Relaxed structures from a DFT study of these cases:
- a 2-atom Zn cluster on Si(100)-(2×1), with one H on each dimer atom
- a single Zn adatom on Si(100)-(2×1), with one H on each dimer atom
- a 3-atom Zn cluster on Si(100)-(2×1), with one H on each dimer atom
- a 4-atom Zn cluster on Si(100)-(2×1), with one H on each dimer atom
- a 5-atom Zn cluster on Si(100)-(2×1), with one H on each dimer atom
- a 6-atom Zn cluster on Si(100)-(2×1), with one H on each dimer atom

They can include metastable forms and reference structures, such as a clean host or a free molecule. Learned potentials proposed many of the starting structures, and made any amorphous part.

A slab (H24Si56Zn), relaxed in r2SCAN+rVV10 with the first 32 atoms held:
81
Lattice="10.8715 0 0 0 10.8715 0 0 0 28.8" pbc="T T F"
H 0.804 0.807 2.006
H 6.238 0.805 2
H 1.911 1.913 2.006
H 7.349 1.916 2
H 3.522 3.525 2.006
H 8.956 3.523 2
H 4.629 4.631 2.006
H 10.066 4.633 2
H 0.802 6.241 2
H 6.24 6.243 2.006
H 7.347 7.349 2.006
H 1.913 7.351 2
H 3.52 8.959 2
H 8.958 8.961 2.006
H 4.631 10.069 2
H 10.064 10.067 2.006
Si -0.001 0.001 2.928
Si 5.434 0.001 2.928
Si 2.716 2.719 2.928
Si 8.152 2.719 2.928
Si -0.001 5.437 2.928
Si 5.434 5.437 2.928
Si 2.716 8.155 2.928
Si 8.152 8.155 2.928
Si 4.076 1.36 4.287
Si 9.511 1.36 4.287
Si 1.358 4.078 4.287
Si 6.793 4.078 4.287
Si 4.076 6.796 4.287
Si 9.511 6.796 4.287
Si 1.358 9.514 4.287
Si 6.793 9.514 4.287
Si 8.129 0.022 5.643
Si 5.456 2.696 5.643
Si 10.849 2.741 5.644
Si 8.174 5.415 5.644
Si 2.695 5.459 5.644
Si 0.02 8.133 5.644
Si 5.413 8.178 5.643
Si 2.74 10.851 5.643
Si 1.362 1.362 6.921
Si 4.074 4.074 6.921
Si 6.795 6.8 6.921
Si 9.507 9.512 6.921
Si 6.789 1.356 7.08
Si 9.508 4.075 7.081
Si 1.361 6.799 7.081
Si 4.08 9.518 7.08
Si 10.87 0.001 8.229
Si 2.725 2.711 8.246
Si 5.434 5.437 8.229
Si 8.144 8.163 8.246
Si 5.434 0.001 8.49
Si 8.145 2.712 8.479
Si 10.87 5.437 8.473
Si 2.724 8.162 8.479
Si 9.582 1.281 9.719
Si 1.429 4.006 9.713
Si 6.714 4.148 9.719
Si 4.155 6.726 9.719
Si 9.44 6.868 9.713
Si 1.287 9.593 9.719
Si 4.01 1.426 9.772
Si 6.859 9.448 9.772
Si 0.485 2.229 10.934
Si 3.207 4.951 10.934
Si 7.662 5.923 10.934
Si 10.384 8.645 10.934
Si 2.179 0.521 10.953
Si 4.914 3.257 10.952
Si 5.955 7.617 10.953
Si 8.69 10.352 10.952
Zn 5.434 0.001 11.962
H 0.107 2.607 12.329
H 2.829 5.329 12.329
H 8.04 5.545 12.329
H 10.762 8.267 12.329
H 2.514 0.147 12.361
H 5.288 2.922 12.361
H 5.581 7.952 12.361
H 8.356 10.727 12.361

A slab (H24Si56Zn), relaxed in PBEsol with the first 32 atoms held:
81
Lattice="10.8715 0 0 0 10.8715 0 0 0 28.8" pbc="T T F"
H 0.804 0.807 2.006
H 6.238 0.805 2
H 1.911 1.913 2.006
H 7.349 1.916 2
H 3.522 3.525 2.006
H 8.956 3.523 2
H 4.629 4.631 2.006
H 10.066 4.633 2
H 0.802 6.241 2
H 6.24 6.243 2.006
H 7.347 7.349 2.006
H 1.913 7.351 2
H 3.52 8.959 2
H 8.958 8.961 2.006
H 4.631 10.069 2
H 10.064 10.067 2.006
Si -0.001 0.001 2.928
Si 5.434 0.001 2.928
Si 2.716 2.719 2.928
Si 8.152 2.719 2.928
Si -0.001 5.437 2.928
Si 5.434 5.437 2.928
Si 2.716 8.155 2.928
Si 8.152 8.155 2.928
Si 4.076 1.36 4.287
Si 9.511 1.36 4.287
Si 1.358 4.078 4.287
Si 6.793 4.078 4.287
Si 4.076 6.796 4.287
Si 9.511 6.796 4.287
Si 1.358 9.514 4.287
Si 6.793 9.514 4.287
Si 8.13 0.023 5.639
Si 5.457 2.697 5.639
Si 10.847 2.743 5.641
Si 8.176 5.414 5.641
Si 2.693 5.46 5.641
Si 0.022 8.131 5.641
Si 5.412 8.177 5.639
Si 2.739 10.851 5.639
Si 1.361 1.362 6.914
Si 4.073 4.075 6.914
Si 6.795 6.799 6.914
Si 9.508 9.512 6.914
Si 6.794 1.36 7.07
Si 9.51 4.077 7.078
Si 1.359 6.797 7.078
Si 4.075 9.513 7.07
Si 10.87 0.001 8.223
Si 2.725 2.711 8.235
Si 5.434 5.437 8.223
Si 8.144 8.163 8.236
Si 5.434 0.001 8.462
Si 8.149 2.715 8.471
Si 10.87 5.437 8.471
Si 2.72 8.159 8.471
Si 9.584 1.283 9.708
Si 4.015 1.42 9.746
Si 1.433 4.002 9.704
Si 6.716 4.151 9.708
Si 4.153 6.723 9.708
Si 9.436 6.872 9.704
Si 6.854 9.454 9.746
Si 1.285 9.591 9.708
Si 2.191 0.517 10.93
Si 0.498 2.217 10.919
Si 4.918 3.245 10.93
Si 3.219 4.937 10.919
Si 7.65 5.937 10.919
Si 5.95 7.629 10.93
Si 10.37 8.658 10.919
Si 8.678 10.357 10.93
Zn 5.434 0.001 11.78
H 2.553 0.145 12.346
H 0.124 2.589 12.328
H 5.291 2.883 12.346
H 2.846 5.311 12.328
H 8.022 5.563 12.328
H 5.578 7.991 12.346
H 10.745 8.285 12.328
H 8.316 10.73 12.346

A slab (H24Si56Zn), relaxed in rev-vdW-DF2 with the first 32 atoms held:
81
Lattice="10.8715 0 0 0 10.8715 0 0 0 28.8" pbc="T T F"
H 0.804 0.807 2.006
H 6.238 0.805 2
H 1.911 1.913 2.006
H 7.349 1.916 2
H 3.522 3.525 2.006
H 8.956 3.523 2
H 4.629 4.631 2.006
H 10.066 4.633 2
H 0.802 6.241 2
H 6.24 6.243 2.006
H 7.347 7.349 2.006
H 1.913 7.351 2
H 3.52 8.959 2
H 8.958 8.961 2.006
H 4.631 10.069 2
H 10.064 10.067 2.006
Si -0.001 0.001 2.928
Si 5.434 0.001 2.928
Si 2.716 2.719 2.928
Si 8.152 2.719 2.928
Si -0.001 5.437 2.928
Si 5.434 5.437 2.928
Si 2.716 8.155 2.928
Si 8.152 8.155 2.928
Si 4.076 1.36 4.287
Si 9.511 1.36 4.287
Si 1.358 4.078 4.287
Si 6.793 4.078 4.287
Si 4.076 6.796 4.287
Si 9.511 6.796 4.287
Si 1.358 9.514 4.287
Si 6.793 9.514 4.287
Si 8.128 0.022 5.653
Si 5.455 2.695 5.653
Si 10.849 2.74 5.654
Si 8.173 5.416 5.654
Si 2.696 5.458 5.654
Si 0.019 8.134 5.654
Si 5.414 8.179 5.653
Si 2.741 10.852 5.653
Si 1.364 1.362 6.94
Si 4.073 4.072 6.941
Si 6.796 6.802 6.941
Si 9.505 9.511 6.941
Si 6.786 1.353 7.1
Si 9.507 4.074 7.096
Si 1.362 6.8 7.096
Si 4.083 9.521 7.1
Si 10.87 0.001 8.254
Si 2.727 2.708 8.278
Si 5.434 5.437 8.255
Si 8.142 8.166 8.278
Si 5.434 0.001 8.529
Si 8.143 2.71 8.501
Si 10.87 5.437 8.492
Si 2.726 8.164 8.501
Si 9.58 1.281 9.75
Si 1.426 4.01 9.745
Si 6.714 4.147 9.75
Si 4.155 6.727 9.75
Si 9.443 6.864 9.745
Si 1.289 9.593 9.75
Si 4.008 1.428 9.815
Si 6.861 9.446 9.815
Si 2.172 0.522 10.997
Si 0.478 2.235 10.975
Si 4.914 3.264 10.997
Si 3.2 4.958 10.975
Si 7.669 5.916 10.975
Si 5.955 7.61 10.997
Si 10.391 8.639 10.975
Si 8.697 10.352 10.997
Zn 5.434 0.001 12.233
H 2.496 0.137 12.414
H 0.091 2.618 12.377
H 5.299 2.939 12.414
H 2.818 5.344 12.377
H 8.052 5.53 12.377
H 5.57 7.934 12.414
H 10.778 8.256 12.377
H 8.373 10.738 12.414

A slab (H24Si56Zn2), relaxed in r2SCAN+rVV10 with the first 32 atoms held:
82
Lattice="10.8715 0 0 0 10.8715 0 0 0 28.8" pbc="T T F"
H 0.804 0.807 2.006
H 6.238 0.805 2
H 1.911 1.913 2.006
H 7.349 1.916 2
H 3.522 3.525 2.006
H 8.956 3.523 2
H 4.629 4.631 2.006
H 10.066 4.633 2
H 0.802 6.241 2
H 6.24 6.243 2.006
H 7.347 7.349 2.006
H 1.913 7.351 2
H 3.52 8.959 2
H 8.958 8.961 2.006
H 4.631 10.069 2
H 10.064 10.067 2.006
Si -0.001 0.001 2.928
Si 5.434 0.001 2.928
Si 2.716 2.719 2.928
Si 8.152 2.719 2.928
Si -0.001 5.437 2.928
Si 5.434 5.437 2.928
Si 2.716 8.155 2.928
Si 8.152 8.155 2.928
Si 4.076 1.36 4.287
Si 9.511 1.36 4.287
Si 1.358 4.078 4.287
Si 6.793 4.078 4.287
Si 4.076 6.796 4.287
Si 9.511 6.796 4.287
Si 1.358 9.514 4.287
Si 6.793 9.514 4.287
Si 8.131 0.023 5.645
Si 5.456 2.699 5.647
Si 10.848 2.74 5.645
Si 8.173 5.416 5.647
Si 2.697 5.457 5.641
Si 0.019 8.135 5.642
Si 5.414 8.174 5.642
Si 2.737 10.853 5.643
Si 1.354 1.356 6.922
Si 4.08 4.086 6.923
Si 6.785 6.792 6.923
Si 9.515 9.517 6.922
Si 6.792 1.357 7.081
Si 9.514 4.079 7.081
Si 1.359 6.796 7.07
Si 4.075 9.512 7.07
Si 2.716 2.723 8.228
Si 8.149 8.155 8.228
Si 5.421 5.45 8.255
Si 0.007 10.865 8.25
Si 8.153 2.718 8.477
Si 0.007 5.442 8.478
Si 2.718 8.154 8.47
Si 5.43 10.864 8.478
Si 9.585 1.287 9.715
Si 4.002 1.433 9.71
Si 1.435 4.008 9.721
Si 6.721 4.151 9.713
Si 9.439 6.87 9.71
Si 6.864 9.436 9.721
Si 4.124 6.748 9.788
Si 1.305 9.566 9.776
Si 2.209 0.536 10.945
Si 0.494 2.227 10.938
Si 4.943 3.207 10.935
Si 7.664 5.929 10.935
Si 10.336 8.663 10.945
Si 8.645 10.378 10.938
Si 3.233 4.905 10.958
Si 5.966 7.639 10.957
Zn 2.716 8.155 11.82
H 0.122 2.601 12.335
H 5.319 2.821 12.328
H 8.05 5.553 12.328
H 8.27 10.75 12.335
H 2.596 0.211 12.357
H 2.854 5.243 12.366
H 5.628 8.018 12.366
H 10.661 8.275 12.357
Zn 1.803 9.068 14.126

A slab (H24Si56Zn2), relaxed in r2SCAN+rVV10 with the first 32 atoms held:
82
Lattice="10.8715 0 0 0 10.8715 0 0 0 28.8" pbc="T T F"
H 0.804 0.807 2.006
H 6.238 0.805 2
H 1.911 1.913 2.006
H 7.349 1.916 2
H 3.522 3.525 2.006
H 8.956 3.523 2
H 4.629 4.631 2.006
H 10.066 4.633 2
H 0.802 6.241 2
H 6.24 6.243 2.006
H 7.347 7.349 2.006
H 1.913 7.351 2
H 3.52 8.959 2
H 8.958 8.961 2.006
H 4.631 10.069 2
H 10.064 10.067 2.006
Si -0.001 0.001 2.928
Si 5.434 0.001 2.928
Si 2.716 2.719 2.928
Si 8.152 2.719 2.928
Si -0.001 5.437 2.928
Si 5.434 5.437 2.928
Si 2.716 8.155 2.928
Si 8.152 8.155 2.928
Si 4.076 1.36 4.287
Si 9.511 1.36 4.287
Si 1.358 4.078 4.287
Si 6.793 4.078 4.287
Si 4.076 6.796 4.287
Si 9.511 6.796 4.287
Si 1.358 9.514 4.287
Si 6.793 9.514 4.287
Si 8.131 0.022 5.648
Si 5.456 2.697 5.646
Si 10.85 2.739 5.643
Si 8.172 5.418 5.642
Si 2.697 5.457 5.643
Si 0.018 8.135 5.642
Si 5.414 8.176 5.648
Si 2.738 10.852 5.646
Si 1.361 1.364 6.924
Si 4.072 4.075 6.924
Si 6.801 6.8 6.925
Si 9.507 9.506 6.925
Si 6.795 1.363 7.082
Si 9.511 4.08 7.07
Si 1.356 6.796 7.07
Si 4.073 9.512 7.082
Si 5.438 5.437 8.232
Si 10.87 10.87 8.232
Si 2.709 2.727 8.252
Si 8.166 8.142 8.258
Si 5.434 0.002 8.479
Si 8.158 2.728 8.48
Si 10.87 5.437 8.47
Si 2.708 8.149 8.48
Si 9.586 1.289 9.715
Si 4.003 1.433 9.717
Si 6.723 4.155 9.724
Si 4.147 6.721 9.715
Si 6.866 9.441 9.714
Si 1.28 9.585 9.724
Si 1.41 4.025 9.779
Si 9.466 6.841 9.795
Si 2.222 0.494 10.941
Si 4.942 3.213 10.941
Si 5.923 7.664 10.938
Si 8.643 10.385 10.938
Si 0.508 2.186 10.953
Si 3.249 4.928 10.953
Si 7.62 5.952 10.962
Si 10.355 8.688 10.962
Zn 10.849 5.458 11.721
H 2.595 0.119 12.338
H 5.316 2.84 12.338
H 5.539 8.04 12.332
H 8.268 10.768 12.332
H 0.124 2.514 12.365
H 2.922 5.312 12.365
H 7.959 5.573 12.371
H 10.734 8.349 12.37
Zn 0.775 4.66 14.087

A slab (H24Si56Zn2), relaxed in r2SCAN+rVV10 with the first 32 atoms held:
82
Lattice="10.8715 0 0 0 10.8715 0 0 0 28.8" pbc="T T F"
H 0.804 0.807 2.006
H 6.238 0.805 2
H 1.911 1.913 2.006
H 7.349 1.916 2
H 3.522 3.525 2.006
H 8.956 3.523 2
H 4.629 4.631 2.006
H 10.066 4.633 2
H 0.802 6.241 2
H 6.24 6.243 2.006
H 7.347 7.349 2.006
H 1.913 7.351 2
H 3.52 8.959 2
H 8.958 8.961 2.006
H 4.631 10.069 2
H 10.064 10.067 2.006
Si -0.001 0.001 2.928
Si 5.434 0.001 2.928
Si 2.716 2.719 2.928
Si 8.152 2.719 2.928
Si -0.001 5.437 2.928
Si 5.434 5.437 2.928
Si 2.716 8.155 2.928
Si 8.152 8.155 2.928
Si 4.076 1.36 4.287
Si 9.511 1.36 4.287
Si 1.358 4.078 4.287
Si 6.793 4.078 4.287
Si 4.076 6.796 4.287
Si 9.511 6.796 4.287
Si 1.358 9.514 4.287
Si 6.793 9.514 4.287
Si 8.135 0.023 5.641
Si 5.457 2.701 5.641
Si 10.85 2.74 5.644
Si 8.173 5.417 5.644
Si 2.695 5.455 5.641
Si 0.016 8.133 5.641
Si 5.415 8.175 5.647
Si 2.737 10.853 5.647
Si 1.355 1.363 6.93
Si 4.076 4.078 6.923
Si 6.796 6.793 6.93
Si 9.511 9.514 6.923
Si 6.809 1.376 7.07
Si 9.511 4.078 7.074
Si 1.342 6.78 7.07
Si 4.075 9.514 7.08
Si 10.86 0.007 8.244
Si 2.711 2.729 8.244
Si 5.44 5.427 8.244
Si 8.163 8.149 8.244
Si 5.453 0.02 8.451
Si 8.165 2.732 8.491
Si 10.857 5.424 8.491
Si 2.698 8.136 8.452
Si 4.03 1.441 9.698
Si 4.121 6.715 9.699
Si 6.874 9.469 9.698
Si 1.277 9.559 9.698
Si 9.592 1.3 9.784
Si 1.419 3.997 9.785
Si 6.734 4.159 9.784
Si 9.431 6.857 9.785
Si 2.294 0.425 10.901
Si 5.858 7.732 10.901
Si 0.609 2.109 10.96
Si 4.924 3.223 10.962
Si 3.229 4.932 10.963
Si 7.543 6.046 10.96
Si 10.366 8.668 10.962
Si 8.656 10.362 10.962
Zn 8.568 3.135 11.764
Zn 10.47 5.036 11.764
H 2.671 0.048 12.296
H 5.481 8.109 12.296
H 0.321 2.396 12.4
H 5.276 2.833 12.361
H 2.878 5.321 12.362
H 7.83 5.759 12.4
H 10.755 8.316 12.361
H 8.266 10.714 12.361

A slab (H24Si56Zn2), relaxed in r2SCAN+rVV10 with the first 32 atoms held:
82
Lattice="10.8715 0 0 0 10.8715 0 0 0 28.8" pbc="T T F"
H 0.804 0.807 2.006
H 6.238 0.805 2
H 1.911 1.913 2.006
H 7.349 1.916 2
H 3.522 3.525 2.006
H 8.956 3.523 2
H 4.629 4.631 2.006
H 10.066 4.633 2
H 0.802 6.241 2
H 6.24 6.243 2.006
H 7.347 7.349 2.006
H 1.913 7.351 2
H 3.52 8.959 2
H 8.958 8.961 2.006
H 4.631 10.069 2
H 10.064 10.067 2.006
Si -0.001 0.001 2.928
Si 5.434 0.001 2.928
Si 2.716 2.719 2.928
Si 8.152 2.719 2.928
Si -0.001 5.437 2.928
Si 5.434 5.437 2.928
Si 2.716 8.155 2.928
Si 8.152 8.155 2.928
Si 4.076 1.36 4.287
Si 9.511 1.36 4.287
Si 1.358 4.078 4.287
Si 6.793 4.078 4.287
Si 4.076 6.796 4.287
Si 9.511 6.796 4.287
Si 1.358 9.514 4.287
Si 6.793 9.514 4.287
Si 8.132 0.021 5.644
Si 5.455 2.699 5.644
Si 10.848 2.737 5.641
Si 8.17 5.415 5.641
Si 2.697 5.457 5.648
Si 0.018 8.136 5.648
Si 5.417 8.177 5.641
Si 2.739 10.855 5.641
Si 1.358 1.36 6.924
Si 4.078 4.075 6.932
Si 6.793 6.796 6.924
Si 9.508 9.517 6.931
Si 6.793 1.36 7.074
Si 9.495 4.062 7.069
Si 1.358 6.796 7.08
Si 4.092 9.53 7.07
Si 10.863 0.013 8.246
Si 2.723 2.707 8.246
Si 5.446 5.43 8.246
Si 8.141 8.162 8.246
Si 5.448 0.014 8.491
Si 8.139 2.706 8.491
Si 10.851 5.418 8.451
Si 2.736 8.174 8.451
Si 1.403 3.997 9.699
Si 4.157 6.751 9.699
Si 9.43 6.841 9.699
Si 1.313 9.595 9.699
Si 9.57 1.279 9.791
Si 4.017 1.441 9.791
Si 6.713 4.136 9.791
Si 6.874 9.456 9.791
Si 3.137 5.017 10.903
Si 10.45 8.575 10.903
Si 2.205 0.505 10.966
Si 0.51 2.215 10.966
Si 4.821 3.333 10.966
Si 7.648 5.948 10.966
Si 5.939 7.643 10.966
Si 8.766 10.259 10.966
Zn 5.847 0.414 11.723
Zn 7.74 2.307 11.723
H 2.758 5.396 12.298
H 10.829 8.196 12.298
H 2.555 0.114 12.365
H 0.161 2.607 12.365
H 5.108 3.046 12.405
H 8.04 5.599 12.365
H 5.547 7.993 12.365
H 8.479 10.546 12.405

A slab (H24Si56Zn2), relaxed in r2SCAN+rVV10 with the first 32 atoms held:
82
Lattice="10.8715 0 0 0 10.8715 0 0 0 28.8" pbc="T T F"
H 0.804 0.807 2.006
H 6.238 0.805 2
H 1.911 1.913 2.006
H 7.349 1.916 2
H 3.522 3.525 2.006
H 8.956 3.523 2
H 4.629 4.631 2.006
H 10.066 4.633 2
H 0.802 6.241 2
H 6.24 6.243 2.006
H 7.347 7.349 2.006
H 1.913 7.351 2
H 3.52 8.959 2
H 8.958 8.961 2.006
H 4.631 10.069 2
H 10.064 10.067 2.006
Si -0.001 0.001 2.928
Si 5.434 0.001 2.928
Si 2.716 2.719 2.928
Si 8.152 2.719 2.928
Si -0.001 5.437 2.928
Si 5.434 5.437 2.928
Si 2.716 8.155 2.928
Si 8.152 8.155 2.928
Si 4.076 1.36 4.287
Si 9.511 1.36 4.287
Si 1.358 4.078 4.287
Si 6.793 4.078 4.287
Si 4.076 6.796 4.287
Si 9.511 6.796 4.287
Si 1.358 9.514 4.287
Si 6.793 9.514 4.287
Si 8.132 0.021 5.641
Si 5.455 2.699 5.642
Si 10.848 2.741 5.644
Si 8.173 5.416 5.645
Si 2.696 5.459 5.645
Si 0.02 8.134 5.646
Si 5.414 8.176 5.642
Si 2.737 10.852 5.642
Si 1.36 1.362 6.922
Si 4.073 4.074 6.924
Si 6.796 6.802 6.924
Si 9.506 9.511 6.925
Si 6.793 1.358 7.072
Si 9.51 4.077 7.083
Si 1.36 6.798 7.084
Si 4.077 9.515 7.074
Si 10.87 0.001 8.233
Si 2.725 2.708 8.246
Si 5.435 5.438 8.232
Si 8.139 8.168 8.252
Si 5.436 0.002 8.469
Si 8.148 2.711 8.478
Si -0.001 5.438 8.479
Si 2.724 8.16 8.481
Si 9.583 1.282 9.723
Si 1.432 4.002 9.717
Si 6.718 4.149 9.718
Si 4.154 6.723 9.725
Si 9.436 6.872 9.716
Si 1.286 9.592 9.723
Si 4.019 1.416 9.772
Si 6.844 9.461 9.784
Si 0.489 2.225 10.941
Si 4.922 3.251 10.949
Si 3.212 4.943 10.941
Si 7.661 5.925 10.939
Si 10.379 8.649 10.941
Si 2.185 0.517 10.955
Si 5.952 7.62 10.958
Si 8.683 10.357 10.957
Zn 5.417 10.851 11.776
H 0.113 2.603 12.337
H 2.836 5.316 12.338
H 8.039 5.545 12.333
H 10.757 8.27 12.336
H 2.524 0.139 12.364
H 5.3 2.917 12.362
H 5.576 7.96 12.366
H 8.342 10.737 12.365
Zn 4.958 0.811 14.262

A slab (H24Si56Zn2), relaxed in r2SCAN+rVV10 with the first 32 atoms held:
82
Lattice="10.8715 0 0 0 10.8715 0 0 0 28.8" pbc="T T F"
H 0.804 0.807 2.006
H 6.238 0.805 2
H 1.911 1.913 2.006
H 7.349 1.916 2
H 3.522 3.525 2.006
H 8.956 3.523 2
H 4.629 4.631 2.006
H 10.066 4.633 2
H 0.802 6.241 2
H 6.24 6.243 2.006
H 7.347 7.349 2.006
H 1.913 7.351 2
H 3.52 8.959 2
H 8.958 8.961 2.006
H 4.631 10.069 2
H 10.064 10.067 2.006
Si -0.001 0.001 2.928
Si 5.434 0.001 2.928
Si 2.716 2.719 2.928
Si 8.152 2.719 2.928
Si -0.001 5.437 2.928
Si 5.434 5.437 2.928
Si 2.716 8.155 2.928
Si 8.152 8.155 2.928
Si 4.076 1.36 4.287
Si 9.511 1.36 4.287
Si 1.358 4.078 4.287
Si 6.793 4.078 4.287
Si 4.076 6.796 4.287
Si 9.511 6.796 4.287
Si 1.358 9.514 4.287
Si 6.793 9.514 4.287
Si 8.13 0.022 5.645
Si 5.455 2.698 5.646
Si 10.85 2.74 5.641
Si 8.173 5.416 5.641
Si 2.696 5.457 5.641
Si 0.02 8.134 5.641
Si 5.413 8.177 5.645
Si 2.738 10.852 5.646
Si 1.361 1.367 6.924
Si 4.068 4.075 6.924
Si 6.798 6.798 6.923
Si 9.509 9.509 6.922
Si 6.795 1.361 7.083
Si 9.514 4.079 7.072
Si 1.357 6.794 7.072
Si 4.074 9.512 7.083
Si -0.001 0.003 8.23
Si 5.433 5.437 8.23
Si 8.163 8.144 8.247
Si 2.7 2.735 8.254
Si 5.435 0.001 8.479
Si 8.161 2.724 8.478
Si -0.001 5.437 8.471
Si 2.712 8.147 8.478
Si 9.591 1.287 9.722
Si 3.999 1.436 9.716
Si 6.721 4.155 9.716
Si 4.149 6.716 9.722
Si 6.869 9.438 9.718
Si 1.281 9.586 9.716
Si 1.408 4.028 9.789
Si 9.455 6.853 9.773
Si 2.223 0.49 10.938
Si 4.946 3.213 10.938
Si 7.618 5.95 10.95
Si 5.927 7.659 10.94
Si 10.357 8.689 10.95
Si 8.648 10.381 10.94
Si 0.514 2.183 10.958
Si 3.253 4.921 10.958
Zn 0.001 5.437 11.788
H 2.6 0.109 12.332
H 5.327 2.836 12.332
H 5.551 8.033 12.336
H 8.274 10.756 12.336
H 0.133 2.519 12.366
H 2.917 5.302 12.366
H 7.95 5.568 12.361
H 10.739 8.358 12.361
Zn 10.127 6.184 14.222

A slab (H24Si56Zn2), relaxed in PBEsol with the first 32 atoms held:
82
Lattice="10.8715 0 0 0 10.8715 0 0 0 28.8" pbc="T T F"
H 0.804 0.807 2.006
H 6.238 0.805 2
H 1.911 1.913 2.006
H 7.349 1.916 2
H 3.522 3.525 2.006
H 8.956 3.523 2
H 4.629 4.631 2.006
H 10.066 4.633 2
H 0.802 6.241 2
H 6.24 6.243 2.006
H 7.347 7.349 2.006
H 1.913 7.351 2
H 3.52 8.959 2
H 8.958 8.961 2.006
H 4.631 10.069 2
H 10.064 10.067 2.006
Si -0.001 0.001 2.928
Si 5.434 0.001 2.928
Si 2.716 2.719 2.928
Si 8.152 2.719 2.928
Si -0.001 5.437 2.928
Si 5.434 5.437 2.928
Si 2.716 8.155 2.928
Si 8.152 8.155 2.928
Si 4.076 1.36 4.287
Si 9.511 1.36 4.287
Si 1.358 4.078 4.287
Si 6.793 4.078 4.287
Si 4.076 6.796 4.287
Si 9.511 6.796 4.287
Si 1.358 9.514 4.287
Si 6.793 9.514 4.287
Si 8.133 0.023 5.637
Si 5.456 2.7 5.637
Si 10.85 2.739 5.64
Si 8.172 5.417 5.64
Si 2.695 5.456 5.637
Si 0.018 8.133 5.637
Si 5.413 8.176 5.646
Si 2.738 10.852 5.646
Si 1.355 1.362 6.925
Si 4.075 4.078 6.917
Si 6.795 6.794 6.926
Si 9.511 9.514 6.917
Si 6.805 1.372 7.062
Si 9.511 4.078 7.062
Si 1.345 6.784 7.062
Si 4.075 9.514 7.078
Si 10.858 0.008 8.238
Si 2.71 2.731 8.239
Si 5.441 5.425 8.239
Si 8.164 8.148 8.239
Si 5.451 0.018 8.448
Si 2.7 8.139 8.448
Si 8.162 2.729 8.47
Si 10.86 5.427 8.47
Si 4.027 1.443 9.692
Si 4.124 6.714 9.693
Si 6.876 9.465 9.692
Si 1.275 9.563 9.693
Si 9.583 1.304 9.768
Si 1.413 4.007 9.769
Si 6.738 4.15 9.769
Si 9.44 6.852 9.769
Si 2.278 0.44 10.89
Si 0.593 2.125 10.938
Si 4.923 3.227 10.946
Si 3.228 4.929 10.947
Si 7.558 6.032 10.938
Si 5.873 7.717 10.89
Si 10.363 8.667 10.947
Si 8.659 10.362 10.946
Zn 8.573 3.14 11.645
Zn 10.459 5.027 11.648
H 2.646 0.071 12.303
H 5.504 8.085 12.303
H 0.287 2.431 12.388
H 5.285 2.841 12.358
H 2.866 5.315 12.358
H 7.863 5.727 12.388
H 10.748 8.305 12.358
H 8.274 10.724 12.358

A slab (H24Si56Zn2), relaxed in rev-vdW-DF2 with the first 32 atoms held:
82
Lattice="10.8715 0 0 0 10.8715 0 0 0 28.8" pbc="T T F"
H 0.804 0.807 2.006
H 6.238 0.805 2
H 1.911 1.913 2.006
H 7.349 1.916 2
H 3.522 3.525 2.006
H 8.956 3.523 2
H 4.629 4.631 2.006
H 10.066 4.633 2
H 0.802 6.241 2
H 6.24 6.243 2.006
H 7.347 7.349 2.006
H 1.913 7.351 2
H 3.52 8.959 2
H 8.958 8.961 2.006
H 4.631 10.069 2
H 10.064 10.067 2.006
Si -0.001 0.001 2.928
Si 5.434 0.001 2.928
Si 2.716 2.719 2.928
Si 8.152 2.719 2.928
Si -0.001 5.437 2.928
Si 5.434 5.437 2.928
Si 2.716 8.155 2.928
Si 8.152 8.155 2.928
Si 4.076 1.36 4.287
Si 9.511 1.36 4.287
Si 1.358 4.078 4.287
Si 6.793 4.078 4.287
Si 4.076 6.796 4.287
Si 9.511 6.796 4.287
Si 1.358 9.514 4.287
Si 6.793 9.514 4.287
Si 8.134 0.024 5.652
Si 5.458 2.7 5.652
Si 10.848 2.741 5.655
Si 8.175 5.415 5.655
Si 2.694 5.456 5.651
Si 0.017 8.132 5.651
Si 5.415 8.174 5.655
Si 2.736 10.854 5.655
Si 1.355 1.363 6.945
Si 4.075 4.078 6.939
Si 6.796 6.793 6.946
Si 9.511 9.514 6.939
Si 6.812 1.379 7.093
Si 9.511 4.078 7.102
Si 1.339 6.778 7.092
Si 4.075 9.514 7.094
Si 10.861 0.007 8.268
Si 2.711 2.729 8.268
Si 5.44 5.427 8.268
Si 8.162 8.149 8.268
Si 5.451 0.017 8.476
Si 8.165 2.732 8.529
Si 10.858 5.425 8.528
Si 2.7 8.139 8.476
Si 4.026 1.437 9.731
Si 4.125 6.719 9.732
Si 6.87 9.464 9.731
Si 1.281 9.564 9.732
Si 9.593 1.296 9.806
Si 1.423 3.997 9.806
Si 6.729 4.16 9.806
Si 9.43 6.861 9.807
Si 2.283 0.435 10.947
Si 5.869 7.721 10.947
Si 0.589 2.13 10.997
Si 4.923 3.22 10.994
Si 3.231 4.934 10.994
Si 7.563 6.027 10.997
Si 10.368 8.669 10.995
Si 8.654 10.36 10.994
Zn 8.389 2.954 12.164
Zn 10.658 5.224 12.162
H 2.669 0.05 12.348
H 5.483 8.107 12.348
H 0.294 2.425 12.442
H 5.27 2.826 12.404
H 2.883 5.327 12.404
H 7.858 5.731 12.443
H 10.761 8.321 12.404
H 8.26 10.708 12.404
